First-principles data

- zinc blende GaP, ruthenium atom occupying a gallium lattice site (Ru(Ga)), charge -1, spin 1, about C3v symmetry, nucleus: Ga with 4 P at 2.37 to 2.38 Å, 3.84 Å from the atom with the most spin, mean of 3 alike: PBEsol on HSE06 geometries (remark: the ground state is unsure; the isotropic part lacks core polarization) isotropic ⁶⁹Ga hyperfine coupling a 67.3 MHz, axial ⁶⁹Ga hyperfine coupling b (A∥ = a + 2b) 2.08 MHz
- hexagonal GaN, cadmium–magnesium defect pair (Cd(Ga)–Mg(Ga)), in its lowest form at each charge: HSE06 (remark: not checked against measurements) relaxation volume (charge -1, Fermi level at the valence band top) 11.8 Å³, relaxation volume (charge -1, Fermi level at the conduction band bottom) 5.7 Å³, slope of the formation energy with tensile biaxial strain in the (001) plane (charge -1, Fermi level at the valence band top) -265 meV/%, slope of the formation energy with tensile strain under uniaxial stress along [100] (charge -1, Fermi level at the valence band top) -90 meV/%
- SnS-type PbSnSeTe monolayer in which Sn and Te sit on the upper side and Pb and Se on the lower side, in a form with no polar shift, on its own relaxed lattice: LDA (remark: not checked against measurements; it has no polar well) energy relative to the polar form 0.00 meV per 4-atom cell
- sinoite (Si2N2O), chromium atom occupying a silicon lattice site (Cr(Si)), net spin 3 μB at charge -1 and 4 μB at charge -2: HSE06 mass-weighted displacement ΔQ between the charge states (-1/-2) 1.68 amu^½ Å, largest displacement of an atom between the charge states (-1/-2) 0.18 Å
- cyclo[C(CH2CH3)(SiCl2)CHCHCHCH]* → cyclo[C(CH2CH3)(SiCl)CHCHCHCH]* + Cl* on Co/Si-terminated CoSi2(110): optB88-vdW//rev-vdW-DF2 (remark: the same calculation in rev-vdW-DF2 missed its lab check) activation barrier from the adsorbed reactant 0.10 eV
- otherwise hydrogen-covered germanium (001)-(2×1) surface, reaction Ga(C2H5)3(g) → Ga(C2H5)2* + C2H5* (dissociative adsorption) at the two atoms of one dimer (bare Ge and bare Ge), 2.56 nm² cell: HSE06-D3(BJ)//r2SCAN+rVV10 with a ωB97M-V cluster correction (remark: r2SCAN+rVV10 missed its lab check on barriers) activation barrier (from the adsorbed state) 0.73 eV, transition-state energy (relative to the separated reactants) -0.27 eV, reverse barrier 2.35 eV, overall barrier (largest rise from any state to a later one) 0.73 eV
- subsurface interstitial F under the Rh(110) surface, 1.6 F atoms/nm², most stable site up to 2.15 Å deep: r2SCAN+rVV10 on rescaled rev-vdW-DF2 geometries (remark: the same calculation in rev-vdW-DF2 missed its lab check on pure metals; a host atom moved far off its site) absorption energy (F taken from gaseous HF minus ½ H2, negative if exothermic) 3.86 eV, energy relative to F on the surface 4.23 eV
- fluorinated alpha-Al2O3(0001), 10.2 F/nm², ligand transfer F* + GaCl3 → Cl* + GaFCl2, which hands Cl to a top Al atom (originally bonded to 2 O and 2 F), 1.37 nm² cell: r2SCAN+rVV10 (remark: this method missed its lab check on barriers; a higher saddle may lie on the way; the starting site has a lower form) activation barrier (from the adsorbed state) 0.45 eV, transition-state energy (relative to the separated reactants) -0.71 eV, reverse barrier (from the adsorbed products) 0.21 eV
- reaction SiH3N(CH3)2* → N(CH3)2* + SiH3* on Si-terminated NiSi2(111) whose surface already holds 5.2 CH2CHCH2 per nm², 1.15 nm² cell: r2SCAN+rVV10//rev-vdW-DF2 (remark: the same calculation in rev-vdW-DF2 missed its lab check on clean surfaces' barriers; the surface itself rearranges; the layer has a lower arrangement that the search missed; the barrier may be too high, as the path starts above the reactants' lowest state; the search may have missed a lower arrangement of the layer; the path may rise further; only an estimate, as no saddle converged) activation barrier from the adsorbed reactant 2.54 eV
- 3-atom manganese nucleus on the clean MgO(100) surface, lowest flat-lying form: r2SCAN+rVV10 shortest Mn-Mn distance within the cluster 2.69 Å, shortest distance to a surface O atom 2.12 Å, net Bader charge on the cluster -0.02 e, net Hirshfeld spin moment on the cluster 14.5 μB, adhesion energy against the free cluster frozen in this shape (positive if bound) 2.73 eV
- gallium zinc oxide (amorphous, 1 Ga per 2 Zn), O atom (bonded to 1 Ga and 3 Zn; 2.87 Å from the defect) at an O vacancy holding one H (charge +1; as H on metal; the missing O was bonded to 1 Ga and 3 Zn; nearest metals Ga at 1.8 Å, Zn at 2.0 Å, Zn at 2.3 Å, Zn at 3.1 Å and Ga at 3.4 Å): LAK on r2SCAN geometries (remark: such values missed their lab check; a learned potential made the glass; includes a lasting rearrangement of the glass) quadrupole coupling C_Q of ¹⁷O -2.80 MHz
- zircon (ZrSiO4), potassium atom occupying a silicon lattice site (K(Si)): DD-RSH-CAM (remark: a charge may not be stable) transition level above valence band (+1/0) 2.98 eV, transition level below conduction band (+1/0) 5.02 eV, transition level above valence band (0/-1) 3.18 eV, transition level below conduction band (0/-1) 4.82 eV
- clean hexagonal La2O3(0001), I atom (bonded to 3 La of the surface) of reacted SiH2I2 (split into H2ISi (on La and O) and I (on La)), coverage 0.83 per nm²: r2SCAN+rVV10 (remark: other products may be lower) shortest bond length I-La (to the surface) 3.50 Å, longest bond length I-La (to the surface) 3.54 Å, height above the adsorbate-free surface's top heavy atom 2.1 Å
- aqueous cleavage of the Si-Ge bond of SiH2-Ge on an edge of a ten-atom cage cut from silicon and capped with H, as on a (100) face, with Si elsewhere (a cluster model of SiGe) by HF, 3 further explicit waters, etchant at 1 mol/L, associative path: ωB97M-V/SMD//B3LYP-D4 (remark: this method missed its lab check; rough, as its top isn't a saddle; ωB97M-V's barriers for Ge and SiGe are far above those from measured etch rates) Gibbs energy barrier at 25 °C (largest rise from the reactants or any minimum reached first) 94.6 kJ/mol, log10 of the Eyring rate per bond in s⁻¹ (25 °C, 1 mol/L of etchant) -3.8, log10 of the second-order Eyring rate constant per bond in L mol⁻¹ s⁻¹ (25 °C, dilute limit) -3.8
- zinc blende InP, oxygen–silicon defect pair (O(P)–Si(In)), charge +1, spin 1/2, about Cs symmetry, nucleus: In with 4 P at 2.55 to 2.59 Å, 4.19 Å from the atom with the most spin, mean of 2 alike: DD-PBE0 on HSE06 geometries (remark: this charge is never the stable one) net spin on the atom (in its Voronoi cell) 0.007 electrons
- Y-doped InGaZnO4 (R3m, 11.1% of Ga sites substituted, 1.4×10²¹ cm⁻³), crystal with Ga and Zn in separate layers, periodic array of neutral dopants, at the undoped r2SCAN lattice, no spin-orbit coupling: HSE06 on r2SCAN geometries (remark: not checked against measurements) band velocity relative to the undoped band's (corrected for the array's band folding, conduction band, at the level that one electron per dopant would reach) 1, spectral weight kept by the unfolded band (conduction band, at the level that one electron per dopant would reach) 95 %, share of the band on Y (conduction band, at the level that one electron per dopant would reach) 1.2 %, share of the band on the replaced atom before doping (conduction band, at the level that one electron per dopant would reach) 1.8 %